{"compound": "m-HfO2", "system": "point defect Ta(Hf), lowest-energy structure taken separately for each charge", "method": "DD-r²SCAN", "remark": "not checked against measurements", "(0/−1) CTL above the VBM [eV]": 5.63, "rate of change with pressure of ET − EV for the (0/-1) level [meV/GPa]": 25, "pressure coefficient of EC − ε(0/-1) [meV/GPa]": -17}
{"compound": "β-SiC", "system": "point defect Ge(C)", "method": "G0W0@r²SCAN + r²SCAN relaxation energies", "remark": "not converged with the cell's size; not checked against measurements", "(+1/0) CTL above the VBM [eV]": 0.49}
{"compound": "beta-Si3N4", "system": "point defect Pt(Si)", "method": "G0W0@r²SCAN + r²SCAN relaxation energies", "remark": "spin-orbit coupling matters here, and is left out; less sure for a partly filled d or f shell; an unsure finite-size correction; a charge may not be stable; the host's gap may be too narrow; not converged with the cell's size; not checked against measurements", "(−2/−3) CTL above the VBM [eV]": 3.88}